Simulation summary

Task: estimate the transition-state theory on rev-vdW-DF2//r2SCAN+rVV10 result for the reaction O-H* + HfCp(OMe)3 → O-Hf(C5H5)(OMe)2* + MeOH (HfCp(OMe)3 = (cyclopentadienyl)trimethoxohafnium) at a full inhibitor layer of bis(dimethylamino)dimethylsilane (bound by SiMe2(NMe2)2 + H* → SiC4H12N* + C2H7N; 2.1 per nm²) on amorphous SiO₂ film surface with an areal OH density of 4.1/nm² (at a gas pressure of 10 Pa, in a 1.45 nm² simulation cell) (remark: not checked against measurements; one patch of a glass that a learned potential made; the slab has a lower form; with estimated vibrations).
Answer: Arrhenius activation energy of the reaction from the adsorbed state (250 °C) 0.73 eV, log10 of the rate constant of the reaction from the adsorbed state in s⁻¹ (250 °C) 1.3, log10 of the reverse rate constant in s⁻¹ (250 °C) 7.6 and log10 of the reaction probability per collision (250 °C) -12.2

Task: estimate the transition-state theory on RPBE with PBEsol's prefactor result for an isolated Cu adatom on Rh(111) under 1.5% biaxial compressive strain (remark: not checked against measurements; only a scale, as the barrier is under 3 kT).
Answer: rate per path of hopping in the easiest direction (250 °C) 2.3e+11 s⁻¹ and rate per path of hopping in the easiest direction (400 °C) 3.7e+11 s⁻¹

Task: estimate the rev-vdW-DF2 result for Al(C₂H₅)₃Cl surface species on an Al₃Ta(110) slab with aluminum termination.
Answer: net Bader charge on the adsorbate -0.92 e, work function change on adsorption (one adsorbate per 1.4 nm²) 0.40 eV and highest harmonic wavenumber of the adsorbate 3001 cm-1

Task: estimate the ωB97M-V without VV10//ωB97X-D3(BJ) result for gaseous C(OH) (name: hydroxocarbon).
Answer: dipole moment 2.74 D

Task: estimate the rev-vdW-DF2//r2SCAN+rVV10 result for O₂/H:4H-SiC(0001), with each top-layer Si bonded to a single H (coverage 1.02 per nm², reacted: split into 2 × OH (with H from the surface, on Si), 1 O-O bond opened) (remark: not checked against measurements; other products may be lower).
Answer: reactive adsorption energy from the gas (negative if exothermic) -6.74 eV

Q: What does LC-ωPBE-D3(BJ)/SMD//B3LYP-D4 give for Si–H bond rupture in aqueous medium with F⁻ as the etching species (SiGe represented by the cluster SiH(GeH₃)₂–H) (microsolvated by 3 extra waters, 1 mol/L etchant, associative route) (remark: this method missed its lab check)?
A: The Gibbs energy barrier at 25 °C (largest rise from the reactants or any minimum reached first) is 127.6 kJ/mol and the log10 of the Eyring rate per bond in s⁻¹ (25 °C, 1 mol/L of etchant) is -9.6.

Task: estimate the LAK ΔSCF on r2SCAN geometries result for an In atom (neighbours O at 2.06, 2.06, 2.11 and 2.14 Å; nearest metal Zn at 3.19 Å; 2.31 Å from the defect) at an O vacancy (charge +2; the missing O was bonded to 2 In and 1 Ga; nearest metals In at 2.3 Å, In at 2.4 Å, Ga at 2.6 Å, Zn at 3.4 Å and Ga at 3.5 Å) in a-In–Ga–Zn–O with cation ratio In:Ga:Zn = 3:1:2 (remark: not checked against measurements; a learned potential made the glass; without the cell's charged background, about 0.2 eV higher per unit of positive charge).
Answer: core-level In 3d binding-energy shift (relative to its element's mean in the defect-free film) 0.86 eV

Q: What does rev-vdW-DF2 give for substitutional F on the Si site 0.6 Å below the Ni-terminated δ-Ni₂Si(100) surface (unit cell with b < a < c, F leaves the site during geometry optimization)?
A: The height of F above the clean surface's top atoms is 0.85 Å, the displacement of F from the lattice site is 1.64 Å, the distance from F to the nearest Ni is 1.97 Å, the Bader charge of F is -0.68 e and the largest displacement of a host atom is 0.16 Å.

Q: What does PBE0-D3(BJ)//ωB97X-D3(BJ) give for the gas-phase ion-pair formation e⁻ + Ru(C2H4)(CO)4 → Ru(C2H4)(CO)3⁻ + CO⁺ + e⁻ (remark: not checked against measurements)?
A: The thermochemical threshold energy at 0 K is 13.81 eV.

Task: estimate the PBEsol on r2SCAN geometries result for Al interstitial in hydrogenated amorphous silicon carbonitride (a-SiCN:H, 21 at.% H) (average of the lowest-energy sites of the cells) (remark: not checked against measurements; the glass is a bond-switching model; the guest binds to a flaw of the glass in some cells; an electronic state is unsure).
Answer: transition level above valence band (+1/0) 1.03 eV

Q: What does PBEsol give for Ni4 cluster adsorbed on monolayer MoSe₂ (most stable configuration found, no reaction with the surface) (remark: the same calculation in r2SCAN+rVV10 missed its lab check; rests on an intact structure that is metastable against reacting with the surface)?
A: The binding energy per atom against isolated adatoms (positive if bound) is 0.06 eV, the energy to detach one atom as an isolated adatom is 0.12 eV, the energy per atom relative to the bulk metal is 1.80 eV, the binding energy per atom against free atoms (positive if bound) is 3.66 eV and the energy to split into adsorbed clusters of 2 and 2 atoms is 0.39 eV.

Q: What does PBE0-D3(BJ)//ωB97X-D3(BJ) give for the gas-phase dissociative electron attachment e⁻ + MgCp(SMe) → MgCp + SMe⁻ (remark: not checked against measurements)?
A: The thermochemical threshold energy at 0 K is 1.44 eV.

Q: What does r2SCAN+rVV10 + transition-state theory with a kT/h prefactor give for a vacant O site near the boundary between HfO₂/SiO₂ and a Si₀.₇₅Ge₀.₂₅(001) layer constrained to the in-plane Si lattice constant (1.2 Å into the amorphous SiO2 from interface 1, the upper (001) face of Si0.75Ge0.25 against SiO2, total charge 0, reaction: Si-Si + H2 → Si-H + H-Si) (remark: one path at one site in one model; not checked against measurements)?
A: The log10 of the zero-point-corrected forward rate per second (at 125 °C) is -12.9, the log10 of the zero-point-corrected forward rate per second (at 400 °C) is -2.1, the log10 of the zero-point-corrected reverse rate per second (at 125 °C) is -25.4 and the log10 of the zero-point-corrected reverse rate per second (at 400 °C) is -9.5.

Task: estimate the r²SCAN result for a substitutional cobalt atom in diamond (carbon) (ground-state structure at each charge state q).
Answer: relaxation volume (charge 0) 7.9 Å³, slope of the formation energy with tensile biaxial strain in the (001) plane (charge 0, minimum over orientations) -458 meV/%, slope of the formation energy with tensile biaxial strain in the (001) plane (charge 0, maximum over orientations) -368 meV/%, slope of the formation energy with tensile strain under uniaxial stress along [110] (charge 0, minimum over orientations) -298 meV/% and slope of the formation energy with tensile strain under uniaxial stress along [110] (charge 0, maximum over orientations) -154 meV/%

Q: What does rev-vdW-DF2 with HSE06 band edges give for a boron dopant on a titanium site in rutile titanium(IV) oxide (chemical potentials referenced to the elemental phases) (remark: not checked against measurements)?
A: The formation energy with Fermi level in mid gap is 3.94 eV and the most stable charge with Fermi level in mid gap is -1 e.

Task: estimate the r2SCAN+rVV10 result for an unsupported 6-cation-layer (001) slab cleaved from ferroelectric o-HfO₂ (Pca21) (c as the polar axis, H⁺ adsorbed on the negative surface and O exchanged for N on the positive surface, 1 of each per cell of area 26 Å²) (remark: not checked against measurements; sensitive to the arrangement of H; the k-mesh can miss a band edge).
Answer: electron affinity (from the bulk band edge, polarization's positive face) 2.43 eV and electron affinity (from the bulk band edge, polarization's negative face) 1.86 eV